| formula | case | theory | remark | C-13 isotropic hyperfine constant (A_iso) on the maximum-spin atom, charge state 0 [MHz] |
|---|---|---|---|---|
| interstitial C at the interfaces of SiO2 with both polar surfaces of 4H-SiC | 4.2 Å into 4H-SiC from interface 1 (Si-face (0001), SiO2/4H-SiC), 1 C + 2 Si bonds at q = +2, 1 C + 3 Si bonds at q = -2 | HSE | one site in one model; this method missed its lab check | 15.9 |